Relaxed structures from a DFT study of B2H6 adsorbed on fluorinated rutile SnO2(110), with 4.7 terminal F and 4.7 bridging F per nm²

They can include metastable forms and reference structures, such as a clean host or a free molecule. Learned potentials proposed many of the starting structures, and made any amorphous part.

A slab (B2F24H6O84Sn48), relaxed in r2SCAN+rVV10 with the first 78 atoms held:
164
Lattice="11.7086 0 0 4.0184 10.9974 0 0 0 35" pbc="T T F"
F 2.622 1.834 5.001
F 5.241 3.667 5.001
F 7.865 5.499 5.001
F 10.487 7.33 5.001
F 13.108 9.16 5.001
F 4.019 10.996 5
F 7.162 0.92 5.77
F 9.783 2.751 5.77
F 12.404 4.586 5.769
F 3.317 6.419 5.77
F 5.939 8.251 5.77
F 8.559 10.085 5.769
Sn 11.705 0.003 6.897
Sn 2.618 1.837 6.897
Sn 5.239 3.67 6.898
Sn 7.86 5.502 6.898
Sn 10.481 7.336 6.897
Sn 13.102 9.168 6.897
O 9.626 0.186 7.003
O 4.697 1.655 7.011
O 12.247 2.019 7.004
O 7.318 3.487 7.01
O 3.159 3.853 7.006
O 9.939 5.321 7.011
O 5.781 5.686 7.006
O 12.559 7.154 7.012
O 8.402 7.519 7.005
O 3.473 8.987 7.01
O 11.023 9.352 7.005
O 6.094 10.82 7.011
Sn 5.851 0.004 7.1
Sn 8.472 1.837 7.101
Sn 11.093 3.67 7.098
Sn 13.714 5.503 7.1
Sn 4.627 7.336 7.1
Sn 7.248 9.169 7.099
O 7.161 0.921 8.353
O 9.782 2.755 8.352
O 12.402 4.587 8.352
O 3.316 6.42 8.352
O 5.937 8.254 8.352
O 8.558 10.087 8.352
O 11.704 0.006 8.982
O 2.617 1.838 8.983
O 5.239 3.671 8.984
O 7.86 5.503 8.984
O 10.481 7.336 8.983
O 13.102 9.17 8.983
Sn 1.308 0.92 10.277
Sn 3.929 2.753 10.277
Sn 6.55 4.586 10.278
Sn 9.171 6.419 10.278
Sn 11.792 8.252 10.277
Sn 14.413 10.085 10.277
O 9.217 0.771 10.363
Sn 7.162 0.921 10.416
O 5.106 1.071 10.364
O 11.839 2.604 10.364
Sn 9.783 2.753 10.415
O 7.727 2.903 10.363
O 2.751 4.437 10.364
Sn 12.404 4.586 10.414
O 10.348 4.736 10.364
O 5.373 6.27 10.362
Sn 3.317 6.42 10.415
O 12.969 6.569 10.362
O 7.994 8.103 10.363
Sn 5.938 8.252 10.415
O 3.882 8.402 10.363
O 10.614 9.936 10.362
Sn 8.559 10.085 10.415
O 6.503 10.235 10.362
O 11.706 0.004 11.594
O 2.618 1.837 11.595
O 5.239 3.671 11.595
O 7.86 5.504 11.595
O 10.482 7.336 11.595
O 13.102 9.169 11.594
O 7.16 0.923 12.454
O 9.781 2.756 12.453
O 12.403 4.59 12.453
O 3.315 6.421 12.453
O 5.937 8.254 12.453
O 8.558 10.087 12.454
Sn 11.704 0.006 13.633
Sn 2.617 1.838 13.632
Sn 5.238 3.672 13.632
Sn 7.859 5.504 13.632
Sn 10.481 7.337 13.632
Sn 13.102 9.171 13.632
O 9.648 0.155 13.68
O 4.673 1.689 13.688
O 12.27 1.988 13.681
O 7.294 3.522 13.687
O 3.182 3.82 13.682
O 9.915 5.355 13.687
O 5.804 5.654 13.683
O 12.537 7.188 13.688
O 8.425 7.487 13.683
O 3.449 9.021 13.686
O 11.046 9.319 13.682
O 6.07 10.854 13.686
Sn 5.851 0.005 13.772
Sn 8.471 1.838 13.77
Sn 11.093 3.672 13.769
Sn 13.714 5.503 13.771
Sn 4.626 7.337 13.771
Sn 7.248 9.17 13.771
O 7.165 0.918 15.066
O 9.784 2.752 15.063
O 12.405 4.583 15.066
O 3.317 6.417 15.065
O 5.938 8.252 15.065
O 8.56 10.084 15.065
O 11.7 0.012 15.694
O 2.612 1.844 15.695
O 5.234 3.677 15.694
O 7.857 5.508 15.694
O 10.476 7.343 15.694
O 13.098 9.177 15.695
Sn 3.927 2.756 16.946
Sn 6.547 4.59 16.946
Sn 9.168 6.423 16.946
Sn 11.79 8.254 16.946
Sn 1.306 0.924 16.951
O 5.083 1.106 17.037
O 7.7 2.939 17.03
O 2.771 4.406 17.048
O 10.324 4.774 17.03
O 5.394 6.241 17.048
O 12.944 6.603 17.037
O 8.013 8.073 17.048
O 3.855 8.435 17.034
O 10.637 9.906 17.049
Sn 14.41 10.088 16.951
O 6.481 10.271 17.034
O 9.242 0.745 17.057
O 11.855 2.572 17.057
Sn 9.778 2.761 17.146
Sn 7.16 0.924 17.153
Sn 12.402 4.589 17.153
Sn 3.314 6.422 17.151
Sn 5.934 8.258 17.151
Sn 8.557 10.088 17.151
F 2.626 1.838 18.275
F 5.239 3.672 18.276
F 7.86 5.503 18.276
F 10.48 7.336 18.276
F 13.099 9.162 18.274
F 4.032 10.978 18.265
F 9.738 2.818 19.047
F 3.31 6.428 19.049
F 5.926 8.269 19.049
F 8.553 10.095 19.049
F 7.159 0.941 19.051
F 12.385 4.596 19.051
H 0.714 1.545 20.23
H 14.032 10.861 20.235
H 10.532 1.69 20.963
B 10.356 0.418 21.232
B 11.787 1.416 21.23
H 11.62 0.132 21.465
H 9.737 0.301 22.238
H 12.113 1.959 22.233

A slab (B2F24H6O84Sn48), relaxed in r2SCAN+rVV10 with the first 78 atoms held:
164
Lattice="11.7086 0 0 4.0184 10.9974 0 0 0 35" pbc="T T F"
F 2.622 1.834 5.001
F 5.241 3.667 5.001
F 7.865 5.499 5.001
F 10.487 7.33 5.001
F 13.108 9.16 5.001
F 4.019 10.996 5
F 7.162 0.92 5.77
F 9.783 2.751 5.77
F 12.404 4.586 5.769
F 3.317 6.419 5.77
F 5.939 8.251 5.77
F 8.559 10.085 5.769
Sn 11.705 0.003 6.897
Sn 2.618 1.837 6.897
Sn 5.239 3.67 6.898
Sn 7.86 5.502 6.898
Sn 10.481 7.336 6.897
Sn 13.102 9.168 6.897
O 9.626 0.186 7.003
O 4.697 1.655 7.011
O 12.247 2.019 7.004
O 7.318 3.487 7.01
O 3.159 3.853 7.006
O 9.939 5.321 7.011
O 5.781 5.686 7.006
O 12.559 7.154 7.012
O 8.402 7.519 7.005
O 3.473 8.987 7.01
O 11.023 9.352 7.005
O 6.094 10.82 7.011
Sn 5.851 0.004 7.1
Sn 8.472 1.837 7.101
Sn 11.093 3.67 7.098
Sn 13.714 5.503 7.1
Sn 4.627 7.336 7.1
Sn 7.248 9.169 7.099
O 7.161 0.921 8.353
O 9.782 2.755 8.352
O 12.402 4.587 8.352
O 3.316 6.42 8.352
O 5.937 8.254 8.352
O 8.558 10.087 8.352
O 11.704 0.006 8.982
O 2.617 1.838 8.983
O 5.239 3.671 8.984
O 7.86 5.503 8.984
O 10.481 7.336 8.983
O 13.102 9.17 8.983
Sn 1.308 0.92 10.277
Sn 3.929 2.753 10.277
Sn 6.55 4.586 10.278
Sn 9.171 6.419 10.278
Sn 11.792 8.252 10.277
Sn 14.413 10.085 10.277
O 9.217 0.771 10.363
Sn 7.162 0.921 10.416
O 5.106 1.071 10.364
O 11.839 2.604 10.364
Sn 9.783 2.753 10.415
O 7.727 2.903 10.363
O 2.751 4.437 10.364
Sn 12.404 4.586 10.414
O 10.348 4.736 10.364
O 5.373 6.27 10.362
Sn 3.317 6.42 10.415
O 12.969 6.569 10.362
O 7.994 8.103 10.363
Sn 5.938 8.252 10.415
O 3.882 8.402 10.363
O 10.614 9.936 10.362
Sn 8.559 10.085 10.415
O 6.503 10.235 10.362
O 11.706 0.004 11.594
O 2.618 1.837 11.595
O 5.239 3.671 11.595
O 7.86 5.504 11.595
O 10.482 7.336 11.595
O 13.102 9.169 11.594
O 7.16 0.923 12.454
O 9.781 2.756 12.453
O 12.402 4.588 12.453
O 3.316 6.421 12.453
O 5.937 8.254 12.454
O 8.557 10.087 12.454
Sn 11.704 0.005 13.632
Sn 2.617 1.839 13.632
Sn 5.238 3.672 13.632
Sn 7.859 5.505 13.632
Sn 10.481 7.338 13.633
Sn 13.101 9.171 13.633
O 9.649 0.155 13.68
O 4.673 1.689 13.687
O 12.27 1.988 13.682
O 7.294 3.522 13.687
O 3.182 3.821 13.683
O 9.915 5.355 13.688
O 5.803 5.654 13.683
O 12.537 7.188 13.686
O 8.425 7.487 13.682
O 3.449 9.021 13.686
O 11.045 9.32 13.681
O 6.07 10.854 13.688
Sn 5.85 0.005 13.77
Sn 8.472 1.839 13.77
Sn 11.093 3.671 13.771
Sn 13.713 5.504 13.771
Sn 4.626 7.337 13.771
Sn 7.248 9.17 13.772
O 7.163 0.919 15.063
O 9.784 2.75 15.066
O 12.405 4.585 15.065
O 3.317 6.419 15.065
O 5.939 8.251 15.065
O 8.562 10.083 15.066
O 11.699 0.011 15.695
O 2.613 1.844 15.694
O 5.235 3.676 15.694
O 7.855 5.51 15.694
O 10.477 7.345 15.695
O 13.097 9.177 15.695
Sn 1.306 0.924 16.946
Sn 3.926 2.758 16.946
Sn 6.547 4.59 16.946
Sn 9.168 6.422 16.946
O 5.079 1.106 17.03
O 11.859 2.574 17.048
O 7.702 2.941 17.03
O 2.773 4.408 17.047
O 10.322 4.77 17.037
O 5.392 6.24 17.048
O 12.943 6.602 17.034
O 8.015 8.074 17.049
Sn 11.789 8.255 16.952
O 3.86 8.438 17.034
Sn 14.412 10.089 16.951
O 6.48 10.271 17.037
O 9.233 0.74 17.057
Sn 7.157 0.928 17.146
O 10.639 9.91 17.058
Sn 9.78 2.756 17.153
Sn 12.401 4.589 17.151
Sn 3.313 6.425 17.151
Sn 5.936 8.256 17.151
Sn 8.557 10.088 17.153
F 0.004 0.005 18.275
F 2.618 1.839 18.276
F 5.239 3.67 18.276
F 7.859 5.503 18.276
F 10.478 7.329 18.275
F 13.12 9.146 18.265
F 7.116 0.986 19.047
F 12.397 4.595 19.049
F 3.304 6.437 19.049
F 5.932 8.262 19.049
F 9.765 2.763 19.051
F 8.556 10.106 19.051
H 11.397 9.019 20.219
H 13.804 10.704 20.247
H 11.907 10.84 20.965
B 11.731 9.565 21.223
B 13.161 10.566 21.24
H 12.993 9.28 21.464
H 11.104 9.44 22.223
H 9.458 0.104 22.25

A slab (B2F24H6O84Sn48), relaxed in r2SCAN+rVV10 with the first 78 atoms held:
164
Lattice="11.7086 0 0 4.0184 10.9974 0 0 0 35" pbc="T T F"
F 2.622 1.834 5.001
F 5.241 3.667 5.001
F 7.865 5.499 5.001
F 10.487 7.33 5.001
F 13.108 9.16 5.001
F 4.019 10.996 5
F 7.162 0.92 5.77
F 9.783 2.751 5.77
F 12.404 4.586 5.769
F 3.317 6.419 5.77
F 5.939 8.251 5.77
F 8.559 10.085 5.769
Sn 11.705 0.003 6.897
Sn 2.618 1.837 6.897
Sn 5.239 3.67 6.898
Sn 7.86 5.502 6.898
Sn 10.481 7.336 6.897
Sn 13.102 9.168 6.897
O 9.626 0.186 7.003
O 4.697 1.655 7.011
O 12.247 2.019 7.004
O 7.318 3.487 7.01
O 3.159 3.853 7.006
O 9.939 5.321 7.011
O 5.781 5.686 7.006
O 12.559 7.154 7.012
O 8.402 7.519 7.005
O 3.473 8.987 7.01
O 11.023 9.352 7.005
O 6.094 10.82 7.011
Sn 5.851 0.004 7.1
Sn 8.472 1.837 7.101
Sn 11.093 3.67 7.098
Sn 13.714 5.503 7.1
Sn 4.627 7.336 7.1
Sn 7.248 9.169 7.099
O 7.161 0.921 8.353
O 9.782 2.755 8.352
O 12.402 4.587 8.352
O 3.316 6.42 8.352
O 5.937 8.254 8.352
O 8.558 10.087 8.352
O 11.704 0.006 8.982
O 2.617 1.838 8.983
O 5.239 3.671 8.984
O 7.86 5.503 8.984
O 10.481 7.336 8.983
O 13.102 9.17 8.983
Sn 1.308 0.92 10.277
Sn 3.929 2.753 10.277
Sn 6.55 4.586 10.278
Sn 9.171 6.419 10.278
Sn 11.792 8.252 10.277
Sn 14.413 10.085 10.277
O 9.217 0.771 10.363
Sn 7.162 0.921 10.416
O 5.106 1.071 10.364
O 11.839 2.604 10.364
Sn 9.783 2.753 10.415
O 7.727 2.903 10.363
O 2.751 4.437 10.364
Sn 12.404 4.586 10.414
O 10.348 4.736 10.364
O 5.373 6.27 10.362
Sn 3.317 6.42 10.415
O 12.969 6.569 10.362
O 7.994 8.103 10.363
Sn 5.938 8.252 10.415
O 3.882 8.402 10.363
O 10.614 9.936 10.362
Sn 8.559 10.085 10.415
O 6.503 10.235 10.362
O 11.706 0.004 11.594
O 2.618 1.837 11.595
O 5.239 3.671 11.595
O 7.86 5.504 11.595
O 10.482 7.336 11.595
O 13.102 9.169 11.594
O 7.16 0.923 12.454
O 9.781 2.756 12.453
O 12.402 4.588 12.453
O 3.316 6.421 12.453
O 5.937 8.254 12.454
O 8.557 10.087 12.453
Sn 11.704 0.005 13.632
Sn 2.617 1.839 13.632
Sn 5.238 3.672 13.632
Sn 7.859 5.505 13.632
Sn 10.481 7.337 13.633
Sn 13.101 9.17 13.633
O 9.649 0.155 13.681
O 4.673 1.689 13.687
O 12.27 1.987 13.682
O 7.294 3.522 13.686
O 3.183 3.821 13.683
O 9.915 5.355 13.688
O 5.804 5.654 13.683
O 12.537 7.188 13.686
O 8.425 7.486 13.682
O 3.449 9.021 13.686
O 11.046 9.32 13.681
O 6.07 10.853 13.688
Sn 5.85 0.005 13.77
Sn 8.472 1.839 13.77
Sn 11.093 3.671 13.771
Sn 13.713 5.504 13.771
Sn 4.626 7.337 13.771
Sn 7.248 9.17 13.772
O 7.163 0.919 15.063
O 9.784 2.75 15.066
O 12.405 4.585 15.065
O 3.317 6.419 15.065
O 5.939 8.251 15.065
O 8.562 10.082 15.066
O 11.699 0.011 15.695
O 2.613 1.844 15.694
O 5.236 3.675 15.694
O 7.856 5.51 15.694
O 10.477 7.344 15.695
O 13.097 9.176 15.695
Sn 1.306 0.923 16.946
Sn 3.926 2.757 16.946
Sn 6.547 4.59 16.946
Sn 9.169 6.421 16.946
O 5.079 1.106 17.031
O 11.859 2.573 17.048
O 7.703 2.94 17.031
O 2.773 4.408 17.047
O 10.322 4.77 17.037
O 5.392 6.239 17.047
O 12.943 6.602 17.034
O 8.015 8.073 17.048
Sn 11.789 8.254 16.951
O 3.86 8.438 17.034
Sn 14.412 10.088 16.951
O 6.48 10.27 17.037
O 9.234 0.739 17.057
Sn 7.157 0.928 17.146
O 10.639 9.91 17.057
Sn 9.781 2.756 17.153
Sn 12.402 4.589 17.151
Sn 3.313 6.425 17.151
Sn 5.936 8.255 17.151
Sn 8.558 10.088 17.153
F 0.005 0.005 18.274
F 2.618 1.838 18.276
F 5.239 3.67 18.276
F 7.859 5.503 18.276
F 10.478 7.329 18.275
F 13.119 9.145 18.265
F 7.117 0.984 19.047
F 12.398 4.594 19.049
F 3.305 6.436 19.049
F 5.932 8.261 19.049
F 9.765 2.763 19.051
F 8.557 10.105 19.051
H 11.418 9.01 20.243
H 13.811 10.716 20.227
H 11.92 10.844 20.963
B 11.758 9.571 21.238
B 13.178 10.584 21.228
H 13.024 9.299 21.469
H 9.482 0.136 22.229
H 11.142 9.452 22.245

A slab (B2F24H6O84Sn48), relaxed in r2SCAN+rVV10 with the first 78 atoms held:
164
Lattice="11.7086 0 0 4.0184 10.9974 0 0 0 35" pbc="T T F"
F 2.622 1.834 5.001
F 5.241 3.667 5.001
F 7.865 5.499 5.001
F 10.487 7.33 5.001
F 13.108 9.16 5.001
F 4.019 10.996 5
F 7.162 0.92 5.77
F 9.783 2.751 5.77
F 12.404 4.586 5.769
F 3.317 6.419 5.77
F 5.939 8.251 5.77
F 8.559 10.085 5.769
Sn 11.705 0.003 6.897
Sn 2.618 1.837 6.897
Sn 5.239 3.67 6.898
Sn 7.86 5.502 6.898
Sn 10.481 7.336 6.897
Sn 13.102 9.168 6.897
O 9.626 0.186 7.003
O 4.697 1.655 7.011
O 12.247 2.019 7.004
O 7.318 3.487 7.01
O 3.159 3.853 7.006
O 9.939 5.321 7.011
O 5.781 5.686 7.006
O 12.559 7.154 7.012
O 8.402 7.519 7.005
O 3.473 8.987 7.01
O 11.023 9.352 7.005
O 6.094 10.82 7.011
Sn 5.851 0.004 7.1
Sn 8.472 1.837 7.101
Sn 11.093 3.67 7.098
Sn 13.714 5.503 7.1
Sn 4.627 7.336 7.1
Sn 7.248 9.169 7.099
O 7.161 0.921 8.353
O 9.782 2.755 8.352
O 12.402 4.587 8.352
O 3.316 6.42 8.352
O 5.937 8.254 8.352
O 8.558 10.087 8.352
O 11.704 0.006 8.982
O 2.617 1.838 8.983
O 5.239 3.671 8.984
O 7.86 5.503 8.984
O 10.481 7.336 8.983
O 13.102 9.17 8.983
Sn 1.308 0.92 10.277
Sn 3.929 2.753 10.277
Sn 6.55 4.586 10.278
Sn 9.171 6.419 10.278
Sn 11.792 8.252 10.277
Sn 14.413 10.085 10.277
O 9.217 0.771 10.363
Sn 7.162 0.921 10.416
O 5.106 1.071 10.364
O 11.839 2.604 10.364
Sn 9.783 2.753 10.415
O 7.727 2.903 10.363
O 2.751 4.437 10.364
Sn 12.404 4.586 10.414
O 10.348 4.736 10.364
O 5.373 6.27 10.362
Sn 3.317 6.42 10.415
O 12.969 6.569 10.362
O 7.994 8.103 10.363
Sn 5.938 8.252 10.415
O 3.882 8.402 10.363
O 10.614 9.936 10.362
Sn 8.559 10.085 10.415
O 6.503 10.235 10.362
O 11.706 0.004 11.594
O 2.618 1.837 11.595
O 5.239 3.671 11.595
O 7.86 5.504 11.595
O 10.482 7.336 11.595
O 13.102 9.169 11.594
O 7.162 0.921 12.454
O 9.783 2.754 12.454
O 12.404 4.586 12.453
O 3.317 6.419 12.453
O 5.939 8.252 12.453
O 8.559 10.085 12.454
Sn 11.706 0.004 13.632
Sn 2.618 1.837 13.632
Sn 5.239 3.67 13.632
Sn 7.861 5.503 13.633
Sn 10.482 7.336 13.633
Sn 13.103 9.169 13.632
O 9.65 0.153 13.685
O 4.674 1.688 13.684
O 12.271 1.986 13.685
O 7.295 3.521 13.684
O 3.183 3.819 13.685
O 9.916 5.354 13.684
O 5.805 5.653 13.685
O 12.538 7.186 13.683
O 8.426 7.486 13.686
O 3.45 9.019 13.682
O 11.047 9.318 13.685
O 6.071 10.852 13.683
Sn 5.851 0.004 13.772
Sn 8.472 1.837 13.772
Sn 11.094 3.67 13.771
Sn 13.714 5.503 13.77
Sn 4.628 7.336 13.769
Sn 7.249 9.169 13.771
O 7.162 0.921 15.065
O 9.783 2.754 15.065
O 12.403 4.589 15.065
O 3.316 6.422 15.063
O 5.936 8.255 15.065
O 8.558 10.085 15.066
O -0.001 0 15.694
O 2.62 1.834 15.695
O 5.239 3.669 15.694
O 7.862 5.503 15.695
O 10.484 7.335 15.696
O 13.105 9.166 15.695
Sn 1.308 0.92 16.948
Sn 3.929 2.752 16.947
Sn 6.551 4.585 16.946
Sn 9.172 6.419 16.949
Sn 11.793 8.252 16.95
Sn 14.413 10.085 16.949
O 9.241 0.739 17.039
O 5.083 1.102 17.042
O 11.863 2.572 17.038
O 7.705 2.935 17.041
O 2.775 4.403 17.036
O 10.326 4.769 17.043
O 5.397 6.237 17.034
O 12.95 6.602 17.049
O 8.016 8.069 17.043
O 10.638 9.902 17.04
O 6.479 10.265 17.049
Sn 3.319 6.416 17.146
Sn 5.939 8.251 17.149
O 3.858 8.432 17.055
Sn 7.163 0.919 17.152
Sn 9.784 2.753 17.151
Sn 12.405 4.586 17.152
Sn 8.56 10.085 17.153
F 11.702 0.012 18.271
F 2.618 1.838 18.276
F 5.239 3.672 18.276
F 7.86 5.503 18.277
F 10.481 7.335 18.277
F 13.099 9.175 18.274
F 7.163 0.92 19.049
F 9.784 2.754 19.048
F 12.411 4.584 19.049
F 3.345 6.39 19.046
F 8.559 10.08 19.049
F 5.932 8.229 19.051
H 3.957 8.122 20.695
H 13.632 8.384 20.817
H 4.174 10.161 20.765
B 4.256 9.172 21.422
B 14.594 8.09 21.453
H 2.919 7.097 22.104
H 5.232 8.925 22.052
H 14.922 9.107 22.221

A slab (B2F24H6O84Sn48), relaxed in r2SCAN+rVV10 with the first 78 atoms held:
164
Lattice="11.7086 0 0 4.0184 10.9974 0 0 0 35" pbc="T T F"
F 2.622 1.834 5.001
F 5.241 3.667 5.001
F 7.865 5.499 5.001
F 10.487 7.33 5.001
F 13.108 9.16 5.001
F 4.019 10.996 5
F 7.162 0.92 5.77
F 9.783 2.751 5.77
F 12.404 4.586 5.769
F 3.317 6.419 5.77
F 5.939 8.251 5.77
F 8.559 10.085 5.769
Sn 11.705 0.003 6.897
Sn 2.618 1.837 6.897
Sn 5.239 3.67 6.898
Sn 7.86 5.502 6.898
Sn 10.481 7.336 6.897
Sn 13.102 9.168 6.897
O 9.626 0.186 7.003
O 4.697 1.655 7.011
O 12.247 2.019 7.004
O 7.318 3.487 7.01
O 3.159 3.853 7.006
O 9.939 5.321 7.011
O 5.781 5.686 7.006
O 12.559 7.154 7.012
O 8.402 7.519 7.005
O 3.473 8.987 7.01
O 11.023 9.352 7.005
O 6.094 10.82 7.011
Sn 5.851 0.004 7.1
Sn 8.472 1.837 7.101
Sn 11.093 3.67 7.098
Sn 13.714 5.503 7.1
Sn 4.627 7.336 7.1
Sn 7.248 9.169 7.099
O 7.161 0.921 8.353
O 9.782 2.755 8.352
O 12.402 4.587 8.352
O 3.316 6.42 8.352
O 5.937 8.254 8.352
O 8.558 10.087 8.352
O 11.704 0.006 8.982
O 2.617 1.838 8.983
O 5.239 3.671 8.984
O 7.86 5.503 8.984
O 10.481 7.336 8.983
O 13.102 9.17 8.983
Sn 1.308 0.92 10.277
Sn 3.929 2.753 10.277
Sn 6.55 4.586 10.278
Sn 9.171 6.419 10.278
Sn 11.792 8.252 10.277
Sn 14.413 10.085 10.277
O 9.217 0.771 10.363
Sn 7.162 0.921 10.416
O 5.106 1.071 10.364
O 11.839 2.604 10.364
Sn 9.783 2.753 10.415
O 7.727 2.903 10.363
O 2.751 4.437 10.364
Sn 12.404 4.586 10.414
O 10.348 4.736 10.364
O 5.373 6.27 10.362
Sn 3.317 6.42 10.415
O 12.969 6.569 10.362
O 7.994 8.103 10.363
Sn 5.938 8.252 10.415
O 3.882 8.402 10.363
O 10.614 9.936 10.362
Sn 8.559 10.085 10.415
O 6.503 10.235 10.362
O 11.706 0.004 11.594
O 2.618 1.837 11.595
O 5.239 3.671 11.595
O 7.86 5.504 11.595
O 10.482 7.336 11.595
O 13.102 9.169 11.594
O 7.159 0.92 12.478
O 9.768 2.744 12.467
O 12.396 4.582 12.453
O 3.323 6.425 12.454
O 5.943 8.258 12.459
O 8.57 10.095 12.47
Sn 11.706 0.006 13.631
Sn 2.618 1.839 13.635
Sn 5.238 3.668 13.633
Sn 7.862 5.505 13.632
Sn 10.482 7.337 13.636
Sn 13.1 9.169 13.634
O 9.65 0.151 13.745
O 4.67 1.688 13.744
O 12.27 1.99 13.723
O 7.293 3.523 13.748
Sn 11.081 3.662 13.746
O 3.18 3.823 13.716
O 9.919 5.353 13.725
Sn 13.717 5.505 13.723
O 5.803 5.655 13.728
O 12.539 7.183 13.718
O 8.428 7.487 13.732
O 3.451 9.018 13.73
O 11.045 9.316 13.741
O 6.073 10.856 13.734
Sn 5.852 0.005 13.801
Sn 8.466 1.833 13.795
Sn 4.629 7.338 13.752
Sn 7.261 9.178 13.757
O 7.162 0.919 15.121
O 9.8 2.762 15.109
O 12.416 4.591 15.056
O 3.301 6.408 15.082
O 5.941 8.255 15.064
O 8.545 10.076 15.124
O 11.711 0.02 15.732
O 2.6 1.865 15.748
O 5.202 3.698 15.737
O 7.873 5.51 15.732
O 10.498 7.317 15.749
O 13.111 9.13 15.738
Sn 1.308 0.918 16.99
Sn 3.934 2.747 16.998
Sn 6.559 4.576 16.959
Sn 9.167 6.425 16.99
Sn 11.786 8.261 17.003
Sn 14.404 10.101 16.959
O 9.242 0.753 17.124
O 5.08 1.099 17.126
O 7.714 2.936 17.117
Sn 12.402 4.588 17.063
O 5.396 6.247 17.102
Sn 3.321 6.424 17.125
Sn 5.934 8.252 17.09
O 3.867 8.435 17.1
O 10.631 9.904 17.132
Sn 7.159 0.92 17.199
O 11.884 2.606 17.195
Sn 9.777 2.754 17.18
O 10.361 4.78 17.172
O 7.973 8.06 17.193
Sn 8.559 10.087 17.206
O 6.453 10.234 17.19
O 2.751 4.423 17.275
O 12.956 6.576 17.265
F 11.693 0.003 18.338
F 5.244 3.696 18.337
F 7.854 5.492 18.337
F 13.128 9.166 18.338
F 2.621 1.826 18.356
F 10.472 7.337 18.357
F 7.176 0.94 19.11
F 9.854 2.823 19.113
F 3.644 6.649 19.146
F 8.507 10.059 19.12
F 5.553 7.987 19.197
F 12.305 4.628 19.333
H 4.681 7.377 19.269
H 12.527 2.639 20.271
B 12.121 3.741 20.407
H 10.865 3.744 20.82
H 12.648 4.304 21.492
H 11.059 5.567 21.73
B 11.383 4.429 21.806
H 11.238 3.755 22.77
